AsN9 in No. 14 was studied in DFT-HSE06, where its theoretical band gap equals 4.52 eV. Within DFT-r2SCAN, Ga2Mn3O8 in No. 12 is found to have a density of 4.88 g/cm³, an energy above competing phases of 19 meV/atom and a cohesive energy of 4.98 eV/atom. Within the study of doping limits (r2SCAN+rVV10, against HSE06's band edges), CsGaS2-mC16 in No. 15 is found to have a p-type doping limit above the valence-band top of 0.08 eV. Within DFT-r2SCAN, InLiO6Si2 pyroxene is found to have an elongation of the equilibrium shape of 1.45, a flatness of the equilibrium shape of 1.01, a share of the equilibrium shape on its main form of face of 55 %, a mean surface energy of the equilibrium shape of 1.167 J/m², a formation energy of a 5 nm particle of -2.544 eV per atom and a sphericity of the equilibrium shape of 0.88. Within r2SCAN+rVV10, Li2PtSb in No. 216 is found to have a net magnetic moment of 0.00 μB/atom. Neutral V_{O} in NiWO4 (nickel tungsten oxide) in No. 13 was studied in DFT-r2SCAN, where its change of the net moment by a vacancy equals 0.00 μB. Within DFT-r2SCAN, CaMg6Y in No. 38 is found to have a bulk modulus of 37 GPa. Within DFT-r2SCAN, BaK(10-14) in No. 166 is found to have a work function of 2.45 eV. Be4SeTe3(113) in No. 115 was studied in r2SCAN+rVV10, where its surface energy equals 0.71 J/m2. Within DFT-r2SCAN, In2O16P4Sr3(111) in No. 14 is found to have a surface energy of 0.89 J/m2. Bi3O6Y in No. 148 was studied in r2SCAN+rVV10, where its volume equals 16.9 Å³/atom. Within MS2, Cu3Ga8Pd in No. 123 is found to have a density of 7.73 g/cm³ and a states at Fermi level of 0.27 per eV per atom. Within DFT-r2SCAN, ThScGe4 in Amm2 is found to have a volume of 21.0 Å³/atom. Within DFT-r2SCAN, Al2Ca3N4 in No. 19 is found to have a bulk modulus of 117 GPa. Bi2K3Tl3 in No. 63 was studied in r2SCAN+rVV10, where its density equals 6.48 g/cm³, its energy above competing phases equals 6 meV/atom, its cohesive energy equals 2.18 eV/atom and its states at Fermi level equals 0.26 per eV per atom. AlFe4Si3 in No. 123 was studied in DFT-r2SCAN, where its theoretical band gap equals 0.00 eV.